Computed values

LuTaN2O [Pmc2_1] by MACE-MPA-0 (machine-learned potential) (remark: without LO-TO splitting) -> ω_max(Γ) 887 cm^-1
In3NAs2 [P3m1], +2% biaxial strain in the (10-10) plane, other dimensions held by PET-MAD-S 1.6 (machine-learned potential) (remark: without LO-TO splitting) -> ω_max(Γ) 487 cm^-1
SrI2 [P-62m] by r2SCAN (remark: without LO-TO splitting) -> ω_max(Γ) 114 cm^-1
Ta2Mn2Ir3Rh [Fmmm] by PBEsol (remark: doubtful: it relaxed to a cell whose proportions differ from the given one's by over 8%; without LO-TO splitting) -> ω_max(Γ) 243 cm^-1